DFT results

[r2SCAN+rVV10] wurtzite AlN with Sr on 4.17% of the cation sites and Sn on 4.17% of the cation sites, stress-free, one quasi-random Al44Sr2Sn2N48 cell: mean Born effective charge of N, ⊥ c = -2.56 e, average Born effective charge of N, ∥ c = -2.71 e
[r2SCAN+rVV10] Be,O-codoped wurtzite Al0.67Sc0.33N with 4.17% of the cation sites occupied by Be and 4.17% of the anion sites by O, fully relaxed, single Al30Sc16Be2N46O2 SQS: mean Born effective charge of N, ⊥ c = -2.74 e, average Born effective charge of N, ∥ c = -2.91 e, mean Born effective charge of O, ⊥ c = -2.26 e, average Born effective charge of O, ∥ c = -2.60 e
[r2SCAN+rVV10] Si,C-codoped wurtzite Al0.75Sc0.25N with 8.33% of the cation sites occupied by Si and 8.33% of the anion sites by C, fully relaxed, single Al32Sc12Si4C4N44 SQS: mean Born effective charge of N, ⊥ c = -2.76 e, average Born effective charge of N, ∥ c = -2.92 e, mean Born effective charge of C, ⊥ c = -2.61 e, average Born effective charge of C, ∥ c = -2.95 e
[r2SCAN+rVV10] wurtzite GaN with Li on 12.5% of the cation sites and Ta on 12.5% of the cation sites, stress-free, one quasi-random Ga36Li6Ta6N48 cell: mean Born effective charge of N, ⊥ c = -2.66 e, average Born effective charge of N, ∥ c = -2.91 e